{"compound": "rhombohedral SrLi6F8", "space_group": "#148", "method": "r²SCAN", "remark": "without LO-TO splitting", "highest-frequency Γ mode without LO–TO splitting [cm-1]": 565}
{"compound": "rhombohedral SnB2TiS6", "space_group": "#148", "system": "+1% (0001) biaxial strain", "method": "r²SCAN", "remark": "without LO-TO splitting", "highest-frequency Γ mode without LO–TO splitting [cm-1]": 803}
{"compound": "monoclinic TiCr5", "space_group": "#12", "system": "-2.4% (010) biaxial strain, out-of-plane dimension fixed", "method": "r²SCAN", "remark": "without LO-TO splitting", "highest-frequency Γ mode without LO–TO splitting [cm-1]": 394}
{"compound": "tetragonal Ba2InO3Br", "space_group": "#129", "system": "-2% (001) biaxial strain", "method": "PBEsol", "remark": "without LO-TO splitting", "highest-frequency Γ mode without LO–TO splitting [cm-1]": 571}
{"compound": "Cu2GaBS4", "space_group": "I-4", "system": "+4.5% uniaxial strain along [100]", "method": "r²SCAN", "remark": "without LO-TO splitting", "highest-frequency Γ mode without LO–TO splitting [cm-1]": 597}
{"compound": "BaSr3SnGe3", "space_group": "Pmm2", "method": "HSE06", "remark": "without LO-TO splitting", "highest-frequency Γ mode without LO–TO splitting [cm-1]": 191}
{"compound": "orthorhombic Sr2CdAu", "space_group": "#38", "method": "PET-OMat-S (machine-learned potential)", "remark": "without LO-TO splitting", "highest-frequency Γ mode without LO–TO splitting [cm-1]": 122}
{"compound": "LuOs2Al2B", "space_group": "P4/mmm", "method": "rev-vdW-DF2+U", "remark": "without LO-TO splitting", "highest-frequency Γ mode without LO–TO splitting [cm-1]": 660}